Simulation summary

Task: estimate the ωB97M-V//ωB97X-D3(BJ) result for gaseous C(OH) (name: hydroxocarbon).
Answer: ground-state multiplicity 2

Task: estimate the ωB97M-V//ωB97X-D3(BJ) result for gaseous SbMe2⁺ (cation of: dimethylantimony).
Answer: ground-state multiplicity 1

Q: What does ωB97M-V//PBE0-D3(BJ) give for gaseous Rh(thd)(CO)2 (thd: 2,2,6,6-tetramethyl-3,5-heptanedionato)?
A: The spin multiplicity of the ground state is 1.

Q: What does ωB97M-V//ωB97X-D3(BJ) give for gaseous Ti(NEtMe) (name: (ethylmethylamido)titanium) (remark: a ground state's spin is unsure)?
A: The ground-state multiplicity is 4.